Relaxed structures from a DFT study of an N vacancy near the interface of SiO2 on GaN(1-100)

They can include metastable forms and reference structures, such as a clean host or a free molecule. Learned potentials proposed many of the starting structures, and made any amorphous part.

A periodic cell (Ga80H4N79O70Si35, charge +2, net moment 1 μB), relaxed in r2SCAN:
268
Lattice="12.7344 0 0 0 10.3688 0 -0.7418 0.9081 25.2844" pbc="T T T"
N 10.896 4.701 0.422
Ga 10.904 2.729 0.595
N 4.574 4.832 0.64
Ga 10.934 7.934 0.645
Ga 1.394 8.044 0.595
N 1.46 10.035 0.601
Ga 1.404 2.795 0.691
N 7.715 4.609 0.711
N 1.397 4.747 0.677
Ga 7.739 8.01 0.695
N 10.851 9.888 0.652
Ga 4.593 2.876 0.803
Ga 4.549 8.052 0.796
N 4.621 10.006 0.831
Ga 7.731 2.694 0.944
N 7.698 9.976 0.909
Ga 12.519 0.236 1.491
Ga 9.34 5.36 1.545
Ga 12.481 5.424 1.466
N 12.51 2.185 1.58
Ga 2.969 5.478 1.593
N 9.346 7.307 1.631
N 12.551 7.375 1.589
Ga 9.345 0.207 1.722
Ga 2.985 0.276 1.688
N 2.982 2.227 1.69
N 9.404 2.151 1.732
Ga 6.17 5.421 1.655
N 2.918 7.419 1.675
N 6.158 7.363 1.69
Ga 6.148 0.259 1.835
N 6.112 2.199 1.839
Ga 12.506 2.82 3.411
N 2.969 4.807 3.445
N 9.344 4.771 3.43
N 12.502 4.783 3.358
Ga 12.529 8.005 3.418
N 12.524 9.968 3.381
Ga 9.367 2.818 3.518
Ga 2.965 2.851 3.5
N 6.15 4.797 3.507
Ga 2.938 8.022 3.497
Ga 6.155 7.995 3.519
Ga 9.348 7.967 3.461
N 9.346 9.924 3.533
N 2.962 9.978 3.506
Ga 6.146 2.848 3.605
N 6.145 9.943 3.618
Ga 1.349 5.427 4.332
Ga 10.941 5.418 4.34
Ga 1.348 0.247 4.362
Ga 7.765 0.224 4.449
Ga 10.958 0.219 4.373
N 1.353 2.203 4.386
N 10.957 2.176 4.417
Ga 4.545 5.44 4.399
Ga 7.765 5.419 4.391
N 1.352 7.377 4.423
N 4.535 7.384 4.435
N 7.76 7.362 4.429
N 10.956 7.365 4.398
Ga 4.536 0.244 4.452
N 4.534 2.198 4.467
N 7.771 2.183 4.458
Ga 1.356 2.833 6.208
Ga 10.927 2.826 6.227
N 1.359 4.79 6.209
N 10.928 4.783 6.214
Ga 1.365 8.018 6.244
Ga 10.946 8.008 6.226
N 1.361 9.972 6.222
N 10.94 9.96 6.233
Ga 4.55 2.84 6.268
Ga 7.756 2.83 6.268
N 4.555 4.794 6.258
N 7.755 4.784 6.252
Ga 4.543 8.018 6.262
Ga 7.751 8.009 6.252
N 4.54 9.966 6.283
N 7.749 9.959 6.286
Ga 2.95 5.435 7.127
Ga 12.507 5.429 7.127
Ga 2.942 10.609 7.15
Ga 12.518 10.603 7.143
N 2.944 2.196 7.153
N 6.154 2.197 7.183
N 9.346 2.192 7.194
N 12.509 2.189 7.157
Ga 6.16 5.43 7.157
Ga 9.349 5.423 7.152
N -0.205 7.376 7.218
N 2.945 7.383 7.218
N 6.142 7.378 7.183
N 9.359 7.371 7.17
Ga 6.143 10.608 7.16
Ga 9.351 10.604 7.15
Ga -0.251 2.832 8.956
Ga 2.965 2.837 8.951
Ga 6.157 2.845 8.996
Ga 9.316 2.834 9.013
N -0.231 4.79 9.011
N 2.952 4.796 9.003
N 6.162 4.799 9.024
N 9.349 4.785 9.024
Ga -0.2 8.022 9.049
Ga 6.141 8.024 9.004
Ga 9.351 8.02 8.983
N -0.217 9.966 8.999
N 2.949 9.974 9.001
N 6.132 9.972 9
N 9.334 9.973 9
Ga 2.96 8.032 9.052
N 1.353 2.185 9.839
Ga 1.36 5.484 9.818
N 4.551 2.197 9.889
N 10.916 2.199 9.939
Ga 7.764 5.418 9.949
Ga 10.921 5.426 9.943
Ga 4.561 5.457 9.888
N 7.757 7.366 9.883
Ga 1.37 10.573 9.913
Ga 4.543 10.603 9.91
Ga 7.722 10.631 9.882
Ga 10.924 10.605 9.894
N 7.724 2.22 9.98
N 4.543 7.401 10
N 10.943 7.367 9.968
N 1.393 7.39 10.106
Ga 1.367 2.805 11.59
Ga 4.547 2.848 11.677
Ga 10.87 2.843 11.743
O 1.322 4.83 11.685
N 4.546 4.813 11.722
Ga 7.76 8.05 11.659
N 7.699 9.995 11.693
N 10.921 9.954 11.726
Ga 7.686 2.842 11.833
N 7.792 4.786 11.831
N 10.915 4.787 11.845
Ga 10.922 8.004 11.775
Ga 4.584 8.06 11.841
N 1.382 9.949 11.764
N 4.515 9.992 11.75
Ga 1.414 8.024 12.011
N 2.909 2.271 12.529
N -0.195 2.164 12.571
N 6.237 7.355 12.631
Ga 9.296 10.589 12.607
N 9.314 2.154 12.663
Ga 6.165 5.407 12.684
Ga 3.058 5.493 12.691
N 9.309 7.431 12.679
Ga -0.228 10.502 12.655
Ga 2.955 10.627 12.739
Ga 6.123 10.57 12.698
N 6.054 2.171 12.773
Ga -0.266 5.372 12.797
Ga 9.325 5.458 12.863
N -0.235 7.311 12.938
N 3.083 7.398 13.103
H 9.356 2.431 13.647
Si 2.799 2.941 14.14
O 2.486 4.509 14.062
Si 0.001 2.702 14.176
O 6.043 4.454 14.234
O 6.071 9.557 14.216
O 9.147 9.795 14.211
H 2.861 10.384 14.234
Si 6.352 7.987 14.284
Si 9.2 8.201 14.288
O -0.254 9.65 14.268
Si 5.729 2.892 14.378
Si 12.137 8.106 14.546
O 9.667 5.076 14.623
O 1.429 2.339 14.803
O 4.182 2.592 14.835
Si 3.602 7.505 14.916
O 7.812 7.605 14.905
O 11.501 2.217 15.029
O 5.178 7.096 14.954
O 10.596 7.786 14.969
O 6.505 2.097 15.51
O 3.621 8.944 15.673
O 2.815 6.433 15.821
O 0.177 7.413 15.761
Si 9.503 4.704 16.199
O 8.322 3.63 16.304
Si 11.408 2.457 16.666
O 10.845 3.953 16.749
Si 7.281 2.547 16.85
O 10.56 1.23 17.227
O 7.958 1.173 17.313
O 0.158 2.445 17.26
O 9.274 5.844 17.313
Si 3.822 9.173 17.297
Si 0.018 7.549 17.398
Si 2.733 6.405 17.467
O 2.667 10.253 17.648
O 0.256 9.122 17.694
O 1.189 6.564 17.924
O 3.598 7.691 17.931
O 11.351 7.142 18.041
O 5.218 9.661 17.961
O 6.438 3.157 18.074
O 3.34 5.065 18.103
Si 9.277 1.021 18.199
Si 9.993 6.484 18.631
Si 1.368 9.907 18.564
O 9.276 9.936 18.821
Si 0.455 2.39 18.864
O 0.786 0.865 19.243
O 1.657 3.367 19.166
O 8.885 7.484 19.215
O 9.336 2.201 19.31
O 4.217 2.886 19.322
Si 3.091 4.026 19.334
Si 5.8 2.649 19.484
Si 5.625 9.917 19.544
O 11.874 2.893 19.63
O 6.064 1.087 19.709
O 1.86 8.88 19.675
O 10.41 5.561 19.913
Si 8.581 8.914 19.865
O 6.965 9.088 19.969
Si 10.549 2.37 20.391
O 4.311 9.64 20.477
O 6.427 3.409 20.767
O 3.105 4.732 20.772
O 10.871 0.906 20.948
Si 2.954 8.799 20.852
O 3.417 7.285 20.979
O 8.174 5.334 21.183
O 5.492 5.795 21.227
Si 9.768 5.065 21.332
O 9.399 9.101 21.265
O 10.09 3.478 21.461
Si 3.901 5.887 21.542
Si 6.708 4.78 21.57
O 12.066 9.001 21.764
Si 10.71 9.913 21.806
O 2.074 9.211 22.129
O 10.362 5.747 22.71
Si 0.59 9.316 22.779
O 3.493 5.76 23.116
O 0.313 10.9 23.106
O 6.705 4.669 23.191
O 10.546 10.429 23.321
O 8.217 11.034 23.828
O 2.629 0.895 23.854
O 5.43 11.065 23.892
O 8.278 6.602 23.952
Si 9.885 6.46 24.1
O 5.63 6.817 24.14
O 0.563 8.447 24.14
Si 9.748 1.037 24.289
Si 1.095 1.301 24.26
Si 6.904 5.855 24.263
O 10.091 2.603 24.368
O 0.791 2.864 24.371
Si 4.038 6.61 24.369
O 10.454 7.919 24.368
Si 6.864 1.161 24.546
Si 4.034 1.301 24.503
O 4.088 2.896 24.549
O 3.466 8.088 24.518
H 7.05 8.718 24.473
O 6.961 2.733 24.67
H 0.688 5.987 24.992

A periodic cell (Ga80H4N79O70Si35, charge -1), relaxed in r2SCAN:
268
Lattice="12.7344 0 0 0 10.3688 0 -0.7418 0.9081 25.2844" pbc="T T T"
N 10.896 4.704 0.411
Ga 10.907 2.729 0.593
N 4.577 4.839 0.638
Ga 1.393 8.04 0.615
N 10.854 9.889 0.639
N 1.467 10.032 0.6
Ga 1.407 2.792 0.692
N 7.715 4.614 0.702
N 1.399 4.745 0.672
Ga 10.934 7.934 0.652
Ga 7.738 8.016 0.695
Ga 4.596 2.88 0.808
Ga 4.551 8.058 0.813
N 4.625 10.013 0.827
Ga 7.734 2.699 0.942
N 7.7 9.985 0.9
Ga 12.522 0.234 1.502
Ga 12.485 5.42 1.478
N 12.512 2.184 1.569
Ga 9.34 5.362 1.553
Ga 2.969 5.476 1.608
N 9.341 7.311 1.621
N 12.548 7.372 1.587
Ga 9.349 0.209 1.724
Ga 2.988 0.278 1.7
N 2.985 2.228 1.682
N 9.406 2.154 1.718
Ga 6.171 5.425 1.668
N 2.921 7.418 1.676
N 6.162 7.368 1.686
Ga 6.151 0.265 1.842
N 6.117 2.204 1.83
N 12.505 4.777 3.347
Ga 12.51 2.814 3.417
N 2.972 4.8 3.438
N 9.344 4.769 3.416
Ga 12.53 7.997 3.43
N 12.527 9.962 3.371
Ga 2.968 2.845 3.509
Ga 9.37 2.817 3.519
N 6.151 4.795 3.498
Ga 2.941 8.015 3.512
Ga 6.157 7.994 3.531
Ga 9.346 7.965 3.467
N 9.348 9.923 3.52
N 2.967 9.972 3.499
Ga 6.15 2.846 3.61
N 6.148 9.942 3.608
Ga 1.352 0.235 4.38
Ga 10.961 0.214 4.383
N 1.356 2.191 4.369
N 4.541 2.191 4.45
N 7.776 2.18 4.443
N 10.957 2.17 4.397
Ga 1.352 5.414 4.354
Ga 4.544 5.433 4.418
Ga 7.766 5.416 4.402
Ga 10.945 5.411 4.351
N 1.354 7.366 4.409
N 4.542 7.377 4.424
N 7.76 7.36 4.423
N 10.95 7.36 4.377
Ga 4.539 0.237 4.467
Ga 7.768 0.221 4.459
Ga 1.362 2.81 6.22
Ga 10.936 2.819 6.23
N 1.364 4.765 6.193
N 4.555 4.78 6.244
N 7.754 4.778 6.236
N 10.931 4.773 6.19
Ga 10.946 7.995 6.23
N 1.367 9.949 6.21
N 10.942 9.949 6.215
Ga 4.553 2.828 6.274
Ga 7.764 2.824 6.273
Ga 1.368 7.992 6.258
Ga 4.541 8 6.278
Ga 7.748 8.001 6.271
N 4.546 9.95 6.272
N 7.753 9.952 6.275
N 2.958 2.164 7.121
N 12.507 2.164 7.123
N 6.164 2.184 7.159
N 9.352 2.184 7.176
Ga 2.94 5.403 7.175
Ga 6.153 5.416 7.17
Ga 9.357 5.412 7.154
Ga 12.522 5.404 7.161
N 2.955 7.352 7.189
N 6.143 7.367 7.183
N 9.356 7.365 7.156
N 12.516 7.351 7.169
Ga -0.209 10.579 7.163
Ga 2.945 10.578 7.178
Ga 6.144 10.594 7.173
Ga 9.359 10.597 7.158
Ga -0.215 2.802 8.959
Ga 2.952 2.786 8.959
Ga 6.161 2.837 8.992
Ga 9.343 2.834 9.019
N 2.965 4.747 8.992
N -0.235 4.759 8.981
N 6.161 4.791 9.009
N 9.347 4.783 8.991
Ga -0.184 7.955 9.037
Ga 6.121 8.005 9.035
Ga 9.36 8.017 8.992
N -0.23 9.906 8.974
N 2.973 9.9 8.985
N 6.141 9.954 8.991
N 9.342 9.972 8.987
Ga 2.933 7.953 9.07
N 1.364 2.01 9.736
N 4.574 2.157 9.851
N 10.931 2.198 9.925
Ga 4.534 5.428 9.925
Ga 7.768 5.417 9.928
Ga 10.937 5.411 9.937
N 7.757 7.37 9.883
Ga 1.376 10.473 9.928
Ga 4.538 10.563 9.924
Ga 7.729 10.629 9.876
Ga 10.949 10.608 9.893
N 7.739 2.217 9.95
N 1.365 7.309 9.994
N 4.543 7.378 10.027
N 10.929 7.364 9.952
Ga 1.37 5.238 10.119
Ga 1.343 2.974 11.419
Ga 4.542 2.859 11.633
N 4.561 4.814 11.734
Ga 7.767 8.065 11.671
N 7.714 10.011 11.682
N 10.939 9.996 11.712
Ga 7.714 2.861 11.808
Ga 10.979 2.873 11.756
N 7.809 4.802 11.784
N 10.929 4.833 11.801
Ga 10.912 8.063 11.76
N 1.393 9.831 11.768
N 4.528 9.966 11.755
Ga 4.572 8.023 11.918
Ga 1.371 7.842 11.981
O 1.445 5.858 12.117
N 2.905 2.244 12.417
N -0.137 2.151 12.569
N 9.351 2.197 12.626
Ga 6.174 5.421 12.629
Ga 9.329 10.635 12.574
N 6.087 2.182 12.74
N 6.276 7.365 12.673
N 9.312 7.465 12.688
Ga -0.177 10.546 12.675
Ga 2.925 10.632 12.718
Ga 6.123 10.579 12.683
Ga -0.306 5.542 12.828
Ga 9.346 5.48 12.803
Ga 3.056 5.361 13.026
N 12.341 7.465 12.956
N 3.272 7.372 13.275
H 9.386 2.473 13.609
Si 2.858 3.132 13.928
Si 0.047 2.834 14.16
O -0.221 4.412 14.219
O 6.134 4.493 14.196
O 6.114 9.582 14.218
O 9.168 9.849 14.183
H 2.889 10.383 14.219
Si 5.755 2.947 14.315
Si 6.419 8.013 14.316
Si 9.233 8.254 14.286
O -0.246 9.736 14.324
Si 12.114 8.197 14.542
O 9.511 5.067 14.584
O 1.554 2.594 14.727
O 4.197 2.728 14.73
O 11.716 1.983 15.029
Si 3.744 7.506 14.96
O 7.874 7.672 14.957
O 10.59 7.87 15.05
O 5.329 7.153 15.133
O 6.498 2.169 15.498
O 0.188 7.438 15.727
O 3.673 8.936 15.762
O 2.975 6.376 15.869
Si 9.384 4.71 16.143
O 7.933 4.087 16.451
Si 11.416 2.314 16.571
O 10.441 3.573 16.605
Si 7.258 2.688 16.815
O 8.248 1.456 17.075
O 0.08 2.694 17.277
O 9.579 5.865 17.259
Si 0.116 7.586 17.349
O 10.79 1.046 17.359
Si 3.899 9.172 17.353
Si 2.822 6.399 17.499
O 0.41 9.159 17.603
O 2.807 10.307 17.747
O 1.263 6.571 17.892
O 3.632 7.706 18.019
O 5.299 9.634 18.048
Si 9.37 1.084 18.139
O 6.388 2.963 18.136
O 3.434 5.088 18.213
O 11.501 7.26 18.159
Si 1.43 9.978 18.533
Si 10.127 6.541 18.61
Si 0.438 2.49 18.834
O 9.038 10.045 18.789
O 0.781 0.945 19.125
O 8.964 7.533 19.127
O 1.667 3.426 19.166
O 9.415 2.249 19.271
O 4.187 2.789 19.382
Si 3.126 3.995 19.375
Si 5.771 2.553 19.557
Si 5.644 9.841 19.643
O 11.941 2.958 19.749
O 1.819 8.98 19.718
Si 8.575 8.917 19.831
O 6.059 1.011 19.898
O 10.439 5.614 19.931
O 6.963 8.98 20.067
Si 10.578 2.404 20.393
O 4.322 9.527 20.554
O 6.39 3.419 20.785
O 10.884 0.924 20.936
O 3.161 4.626 20.854
O 3.284 7.197 20.917
Si 2.917 8.749 20.86
O 8.159 5.355 21.152
O 5.481 5.836 21.238
O 9.441 9.106 21.205
Si 9.759 5.09 21.315
O 10.058 3.499 21.456
Si 3.882 5.869 21.549
Si 6.695 4.802 21.558
O 12.072 9.001 21.768
Si 10.726 9.926 21.783
O 2.078 9.137 22.175
O 10.346 5.76 22.705
Si 0.588 9.292 22.798
O 3.482 5.789 23.126
O 0.325 10.881 23.113
O 6.71 4.686 23.178
O 10.538 10.438 23.298
O 2.636 0.898 23.845
O 8.216 11.044 23.82
O 8.272 6.615 23.944
O 5.432 11.078 23.884
Si 9.878 6.468 24.102
O 5.63 6.824 24.13
O 0.539 8.43 24.16
Si 9.75 1.039 24.283
Si 1.102 1.292 24.267
Si 6.903 5.863 24.262
O 10.094 2.604 24.357
O 0.791 2.856 24.366
Si 4.04 6.626 24.381
O 10.441 7.931 24.361
Si 6.866 1.171 24.545
Si 4.036 1.306 24.506
O 4.083 2.903 24.545
O 3.478 8.107 24.523
H 7.039 8.734 24.47
O 6.96 2.744 24.659
H 0.691 5.994 24.991

A periodic cell (Ga80H4N79O70Si35, charge -2, net moment 1 μB), relaxed in r2SCAN:
268
Lattice="12.7344 0 0 0 10.3688 0 -0.7418 0.9081 25.2844" pbc="T T T"
N 10.894 4.707 0.394
Ga 10.907 2.733 0.588
N 4.58 4.845 0.631
Ga 1.393 8.045 0.616
N 10.851 9.892 0.631
N 1.47 10.037 0.589
Ga 1.406 2.798 0.687
N 7.716 4.619 0.693
N 1.4 4.75 0.664
Ga 10.933 7.936 0.652
Ga 7.738 8.02 0.696
Ga 4.598 2.886 0.808
Ga 4.55 8.064 0.813
N 4.626 10.02 0.819
Ga 7.736 2.703 0.942
N 7.699 9.989 0.893
Ga 12.523 0.237 1.5
Ga 12.484 5.422 1.477
N 12.512 2.187 1.561
Ga 9.344 5.365 1.554
Ga 2.968 5.479 1.608
N 9.34 7.315 1.616
N 12.548 7.377 1.58
Ga 9.35 0.212 1.725
Ga 2.989 0.282 1.7
N 2.985 2.233 1.677
N 9.408 2.157 1.714
Ga 6.173 5.429 1.671
N 2.922 7.422 1.67
N 6.161 7.372 1.682
Ga 6.152 0.268 1.842
N 6.118 2.208 1.827
N 12.506 4.778 3.344
Ga 12.511 2.816 3.415
N 2.973 4.802 3.435
N 9.344 4.77 3.414
Ga 12.529 7.999 3.429
N 12.528 9.963 3.367
Ga 2.967 2.847 3.507
Ga 9.37 2.818 3.519
N 6.151 4.796 3.498
Ga 2.941 8.017 3.511
Ga 6.157 7.995 3.531
Ga 9.345 7.966 3.467
N 9.348 9.923 3.518
N 2.968 9.973 3.496
Ga 6.151 2.848 3.611
N 6.148 9.944 3.606
Ga 10.945 5.411 4.349
Ga 1.352 0.236 4.378
Ga 10.962 0.215 4.382
N 1.357 2.192 4.368
N 4.541 2.192 4.449
N 7.776 2.18 4.443
N 10.958 2.171 4.397
Ga 1.352 5.415 4.353
Ga 4.543 5.434 4.418
Ga 7.766 5.416 4.403
N 1.354 7.367 4.408
N 4.542 7.379 4.424
N 7.759 7.361 4.423
N 10.949 7.36 4.376
Ga 4.539 0.239 4.466
Ga 7.768 0.221 4.46
Ga 1.362 2.812 6.218
Ga 10.935 2.821 6.228
N 1.365 4.767 6.197
N 4.553 4.781 6.248
N 7.753 4.78 6.24
N 10.932 4.775 6.193
Ga 10.944 7.996 6.227
N 10.941 9.95 6.216
N 1.367 9.95 6.212
Ga 4.553 2.83 6.273
Ga 7.763 2.826 6.273
Ga 1.368 7.993 6.257
Ga 4.541 8.001 6.278
Ga 7.747 8.001 6.27
N 4.546 9.951 6.274
N 7.752 9.953 6.278
N 2.958 2.166 7.125
N 12.507 2.166 7.125
N 6.163 2.185 7.164
N 9.352 2.186 7.179
Ga 2.94 5.406 7.176
Ga 6.152 5.418 7.172
Ga 9.356 5.414 7.153
Ga 12.522 5.406 7.16
N 2.955 7.354 7.195
N 6.141 7.369 7.188
N 9.355 7.366 7.16
N 12.516 7.353 7.171
Ga -0.21 10.581 7.159
Ga 2.945 10.58 7.176
Ga 6.143 10.596 7.174
Ga 9.358 10.599 7.158
Ga -0.216 2.805 8.957
Ga 2.952 2.789 8.958
Ga 6.16 2.84 8.992
Ga 9.342 2.837 9.018
N -0.234 4.763 8.985
N 2.964 4.751 8.999
N 6.159 4.794 9.017
N 9.346 4.786 8.997
Ga -0.188 7.961 9.031
Ga 6.12 8.008 9.036
Ga 9.357 8.02 8.991
N -0.23 9.911 8.977
N 2.972 9.904 8.99
N 6.14 9.957 8.997
N 9.34 9.975 8.992
Ga 2.933 7.957 9.07
N 1.363 2.017 9.744
N 4.574 2.16 9.856
N 10.931 2.203 9.929
Ga 4.533 5.432 9.927
Ga 7.767 5.42 9.928
Ga 10.937 5.415 9.935
N 7.755 7.374 9.891
Ga 1.375 10.481 9.927
Ga 4.538 10.566 9.926
Ga 7.728 10.632 9.877
Ga 10.948 10.613 9.892
N 7.738 2.22 9.957
N 1.36 7.315 9.994
N 4.541 7.382 10.037
N 10.928 7.368 9.956
Ga 1.369 5.245 10.114
Ga 1.343 2.985 11.422
Ga 4.542 2.863 11.633
N 4.561 4.818 11.741
Ga 7.767 8.069 11.674
N 7.713 10.016 11.689
N 10.939 10.002 11.716
Ga 7.714 2.865 11.809
Ga 10.977 2.877 11.754
N 7.809 4.807 11.791
N 10.93 4.839 11.805
Ga 10.909 8.069 11.757
N 1.392 9.837 11.771
N 4.528 9.969 11.763
Ga 4.572 8.026 11.924
Ga 1.358 7.85 11.963
O 1.451 5.877 12.125
N 2.907 2.245 12.424
N -0.139 2.155 12.574
N 9.35 2.203 12.631
Ga 6.174 5.426 12.633
Ga 9.328 10.641 12.575
N 6.086 2.188 12.748
N 6.28 7.37 12.686
N 9.312 7.47 12.696
Ga -0.178 10.552 12.675
Ga 2.925 10.635 12.72
Ga 6.123 10.583 12.687
Ga -0.3 5.545 12.822
Ga 9.347 5.485 12.801
Ga 3.059 5.367 13.027
N 12.337 7.47 12.955
N 3.29 7.368 13.292
H 9.386 2.481 13.614
Si 2.856 3.139 13.928
Si 0.047 2.842 14.158
O -0.222 4.42 14.223
O 6.128 4.5 14.205
O 6.12 9.59 14.229
O 9.178 9.856 14.188
H 2.887 10.389 14.222
Si 5.75 2.954 14.316
Si 6.426 8.021 14.324
Si 9.239 8.262 14.289
O -0.244 9.74 14.329
Si 12.117 8.201 14.538
O 9.508 5.068 14.587
O 1.553 2.601 14.732
O 4.193 2.735 14.739
O 11.715 1.992 15.031
Si 3.758 7.503 14.967
O 7.883 7.684 14.969
O 10.595 7.876 15.057
O 5.344 7.166 15.159
O 6.493 2.177 15.502
O 0.193 7.44 15.725
O 3.671 8.934 15.769
O 2.99 6.373 15.881
Si 9.383 4.715 16.144
O 7.931 4.095 16.462
Si 11.415 2.32 16.571
O 10.437 3.577 16.613
Si 7.255 2.696 16.816
O 8.246 1.464 17.076
O 0.078 2.698 17.28
O 9.581 5.872 17.256
Si 0.122 7.588 17.344
O 10.789 1.05 17.359
Si 3.902 9.173 17.356
Si 2.829 6.402 17.506
O 0.416 9.162 17.6
O 2.813 10.311 17.753
O 1.268 6.575 17.893
O 3.637 7.709 18.028
O 5.304 9.636 18.048
Si 9.369 1.092 18.138
O 6.382 2.965 18.136
O 3.438 5.09 18.224
O 11.507 7.263 18.157
Si 1.433 9.979 18.534
Si 10.131 6.546 18.606
Si 0.438 2.49 18.835
O 9.033 10.054 18.788
O 0.781 0.945 19.125
O 8.97 7.541 19.121
O 1.67 3.423 19.163
O 9.416 2.258 19.269
O 4.188 2.792 19.393
Si 3.126 3.996 19.383
Si 5.774 2.554 19.561
Si 5.646 9.842 19.642
O 1.821 8.978 19.716
O 11.944 2.962 19.752
Si 8.578 8.923 19.831
O 6.062 1.011 19.896
O 10.44 5.618 19.924
O 6.965 8.98 20.066
Si 10.578 2.409 20.393
O 4.323 9.53 20.55
O 6.399 3.416 20.785
O 10.881 0.926 20.924
O 3.149 4.629 20.86
O 3.29 7.198 20.91
Si 2.918 8.749 20.86
O 8.158 5.358 21.137
O 5.476 5.826 21.226
O 9.445 9.11 21.2
Si 9.758 5.098 21.311
O 10.057 3.506 21.451
Si 6.697 4.803 21.556
Si 3.88 5.87 21.553
O 12.076 9.009 21.76
Si 10.728 9.931 21.783
O 2.079 9.139 22.171
O 10.347 5.774 22.691
Si 0.589 9.299 22.798
O 3.477 5.796 23.124
O 0.331 10.89 23.101
O 6.714 4.686 23.171
O 10.539 10.45 23.29
O 2.64 0.908 23.831
O 8.214 11.048 23.809
O 8.27 6.616 23.92
O 5.433 11.088 23.874
Si 9.877 6.474 24.098
O 5.63 6.822 24.107
O 0.538 8.436 24.153
Si 9.746 1.043 24.282
Si 1.106 1.299 24.262
O 10.089 2.609 24.345
Si 6.904 5.866 24.259
O 10.432 7.941 24.348
O 0.794 2.863 24.355
Si 4.043 6.632 24.383
Si 6.866 1.177 24.542
Si 4.038 1.314 24.503
O 4.084 2.911 24.538
O 3.486 8.116 24.514
H 7.03 8.737 24.469
O 6.962 2.75 24.655
H 0.691 6.002 24.985
